Simulation summary

Calculations on Cr1 Ge2 Na1 O6 [C2/c] with r2SCAN+U (remark: the magnetic order is undecided) yield a max. atomic moment of 2.43 Bohr magnetons, a μ_0M of 0.31 T and a lowest energy among non-FM spin configurations, referenced to FM of 0.0 meV per magnetic atom. Calculations on Li2MnF4 [P21/c] with r2SCAN+U yield a max. atomic moment of 4.26 Bohr magnetons, a μ_0M of 0.00 T and a lowest energy among non-FM spin configurations, referenced to FM of -10 meV per magnetic atom.